Simulation summary

| compound | space group | case | method | remark | result |
|---|---|---|---|---|---|
| fluorinated monoclinic HfO2(-111) surface with 18.3 F atoms per nm² | - | one impact of a neutral 25 eV Ar atom, incident at 55° from the normal, on a line that passes 1.61 Å from F 1.2 Å above the top and 1.79 Å from F 0.3 Å above the top, slab at 0 K, at the moment of the greatest force on the projectile | PBEsol on r²SCAN geometries | not checked against measurements; one trajectory, not a mean | E_pot − E_pot(slab at rest, projectile at ∞) 8.83 eV |
| clean (10-10)-oriented GaN surface | - | O atom (in HO2; bonded to O, and to Ga of the surface) of reacted H2O2 (split into HO2 (on Ga) and H (on N)), coverage 1.01 per nm² | r²SCAN ΔSCF on r²SCAN+rVV10 geometries | not checked against measurements; other products may be lower | O 1s CLS, initial-state component, relative to O bonded to H and O in H2O2(g) -0.60 eV |
| alpha-Al2O3 | - | Ga_Al-V_O complex, charge -1, spin 1/2, about C1 symmetry, nucleus: Ga with 3 O at 1.99 to 2.21 Å, part of the defect and with the most spin | r²SCAN on HSE06 geometries | - | ⁶⁹Ga quadrupole coupling constant 60.0 MHz; net unpaired spin inside the atomic Voronoi polyhedron 0.289 electrons |
| Si | Fd-3m | interstitial Ar at the Frank partial of interstitial type, Burgers vector 1/3⟨111⟩, line along ⟨110⟩, fault plane (111), core structure: 5/7 ring, with every atom fourfold, one defect per 15.4 Å of line | HSE06 on r²SCAN geometries | not checked against measurements | lowest-formation-energy charge state in the dislocation core, EF at midgap 0.00 e; most stable charge state in the bulk with the Fermi level at mid-gap 0.00 e; (0/-1) transition level above the bulk valence band maximum for the defect at the dislocation core 0.71 eV; bulk defect level (+2/+1) above Ev 0.14 eV; bulk defect level (+1/0) above Ev 0.29 eV |
| hexagonal La2O3 | P-3m1 | Si_La-H_i complex, charge +2, C1 but nearly Cs symmetry, local vibrational mode: the 2nd highest of 7 | RPBE at r²SCAN's lattice | its lab check passed, but had no case like this; may depend on the cell's size and k-points | ω_harm 854 1/cm |
| reaction 2 HfCp2Cl2(g) + 1/2 H2(g) + 2 SiH4(g) → HfSi2(s) + HfCl4(g) + 17/2 C2H2(g) + 3 CH4(g) | - | - | r²SCAN+rVV10//rev-vdW-DF2 | this method missed its lab check, putting depositions too far uphill | ΔEel for the reaction 18.13 eV; free energy of reaction, ΔGr, at 200 °C and a partial pressure of 1 bar for each gas 11.34 eV; free energy of reaction, ΔGr, at 300 °C and a partial pressure of 1 bar for each gas 9.99 eV; free energy of reaction, ΔGr, at 400 °C and a partial pressure of 1 bar for each gas 8.64 eV |
| (110) MgF2 surface | - | reaction Mg* + THF(g) → Mg(THF)* at a top Mg atom (originally bonded to 5 F), 1.58 nm² cell | r²SCAN+rVV10 | not checked against measurements | reaction energy for uptake of the ligand -1.43 eV |
| ScAl7N8 | Cm | Mn on Al's site, an ordered alloy, on the 2a site with 4 N neighbours at a mean 1.91 Å | r²SCAN with HSE06 band edges | less sure for a partly filled d or f shell; the host's gap may be too narrow; this method missed its lab check | (+2/+1) double donor level above the valence band 1.19 eV; (+2/+1) double donor level below the conduction band 4.16 eV; (+1/0) donor level above the valence band 1.95 eV; (+1/0) donor level below the conduction band 3.40 eV; (0/−1) acceptor level above the valence band 2.50 eV; (0/−1) acceptor level below the conduction band 2.85 eV |
| cubic Y2O3 | Ia-3 | Bi on Y's site, on the Y site with 6 O neighbours at a mean 2.28 Å, net spin 1 μB at charge -1 and 0 μB at charge -2, in a metastable form at charge -1 | DD-r²SCAN | one charge is never the lowest (negative U); such barriers missed their lab check, and real ones can be far lower | classical activation energy for electron capture at charge -1, from the CC diagram 0.04 eV; Marcus activation energy for electron capture by the defect in charge state -1 0.05 eV |
| (100) LiF surface | - | ligand transfer F* + NbCl5 → Cl* + NbFCl4, which hands Cl to a top Li atom (originally bonded to 5 F), 1.18 nm² cell | HSE06-D3(BJ)//r²SCAN+rVV10 | not checked against measurements | adsorption energy before reaction (negative if bound) -1.58 eV; ΔEr from isolated reactants to desorbed products -0.04 eV; ΔE from separated reactants to adsorbed products, prior to desorption -1.37 eV; product desorption energy 1.33 eV |
| reaction Ru(acac)(CO)* → Ru(CO)* + acac* on Al/Ru-terminated RuAl(110) | - | acac: acetylacetonate | harmonic transition-state theory on r²SCAN+rVV10//rev-vdW-DF2 | the same calculation in rev-vdW-DF2 missed its lab check on barriers; the saddle has no imaginary mode on a rigid slab; the slab's lower magnetic state isn't used | log₁₀ of the forward rate constant kf (s⁻¹) at 200 °C 4.1; log₁₀ of the forward rate constant kf (s⁻¹) at 300 °C 5.7; log₁₀ of the forward rate constant kf (s⁻¹) at 400 °C 6.9; log10 of the site-normalized backward rate constant in s⁻¹ at unit coverages, 300 °C 9.3 |
| WCl3* dissociation to WCl2* + Cl* at the (110) surface of tungsten | - | - | harmonic transition-state theory on r²SCAN+rVV10//rev-vdW-DF2 | the same calculation in rev-vdW-DF2 missed its lab check on barriers; the saddle is mainly another motion than the bond's breaking | log₁₀ of the forward rate constant kf (s⁻¹) at 200 °C 8.3; log₁₀ of the forward rate constant kf (s⁻¹) at 300 °C 9.1; log10 of the site-normalized backward rate constant in s⁻¹ at unit coverages, 300 °C 0.5 |